TiWO4 (space group #47)
functional: DFT (r2SCAN)
calculated band gap Eg: 0.0 eV